transition-state theory on rev-vdW-DF2//r2SCAN+rVV10 run on bare Ru(0001), reaction Hf(NO3)4 → HfN4O12* (with its ring open) at a full inhibitor layer of acetic acid (bound by AcOH → C2H3O2* + ½ H2; 7.6 per nm²), less one molecule per cell,, 1.57 nm² cell, gas at 10 Pa (remark: not checked against measurements; from a constrained structure, not a true saddle; the adsorbed precursor is ionized, so this holds only at about one per cell; the top may be a constrained point on the way into the layer; with estimated vibrations) finished: Ea(from adsorbed state, 250 °C) in the Arrhenius rate law = 0.71 eV, log10 of the first-order rate constant for reaction of the adsorbed species, in s⁻¹, at 250 °C = 5.5
transition-state theory on rev-vdW-DF2//r2SCAN+rVV10 run on amorphous Si₃N₄ with 4.3 NH₂ and 4.3 NH per 100 Å² of surface, reaction [C2H3O2]* + Mo(PhEt)2 → [C2H3O2]Mo(PhEt)* + PhEt (Mo(PhEt)2 = bis(ethylbenzene)molybdenum) at a full inhibitor layer of acetic acid (bound by AcOH + NH2* → C2H3O2* + NH3; 4.3 per nm²), surface cell area 1.16 nm², p = 10 Pa (remark: not checked against measurements; crowded by its periodic images; from a constrained structure, not a true saddle; its edge-sharing tetrahedra may be unusually reactive; one patch of a glass that a learned potential made; the slab has a lower form; the top may be a constrained point on the way into the layer; with estimated vibrations) finished: Ea(from adsorbed state, 250 °C) in the Arrhenius rate law = 2.39 eV, log10 of the first-order rate constant for reaction of the adsorbed species, in s⁻¹, at 250 °C = -11.5
transition-state theory on HSE06-D3(BJ)//r2SCAN+rVV10 run on SiOCH model surface of methylated a-SiO₂ (2.8 Si-CH₃/nm², 1.4 OH/nm²), reaction O-H* + SiMe2Cl2 → O-SiMe2Cl* + HCl (SiMe2Cl2 = dichlorodimethylsilane), surface cell area 1.45 nm², p = 10 Pa (remark: r2SCAN+rVV10 missed its lab check on sticking probabilities; one patch of a glass that a learned potential made; the slab may have a lower form) finished: Ea(from adsorbed state, 250 °C) in the Arrhenius rate law = 1.16 eV, log10 of the first-order rate constant for reaction of the adsorbed species, in s⁻¹, at 250 °C = 0.5, log kb (base 10, backward reaction, s⁻¹) at 250 °C = -1.3, lg of the reactive collision probability at the surface at 250 °C = -10.1
transition-state theory on optB88-vdW//r2SCAN+rVV10 run on amorphous Al2O3 with 7.2 OH per nm², reaction O-H* + Ru(EtCp)2 → O-Ru(EtCp)* + EtCpH (Ru(EtCp)2 = bis(ethylcyclopentadienyl)ruthenium), 1.11 nm² cell, gas at 10 Pa (remark: r2SCAN+rVV10 missed its lab check on sticking probabilities; includes a surface proton's move; one patch of a glass that a learned potential made; the slab has a lower form) finished: Ea(from adsorbed state, 250 °C) in the Arrhenius rate law = 1.83 eV, log10 of the first-order rate constant for reaction of the adsorbed species, in s⁻¹, at 250 °C = -6.2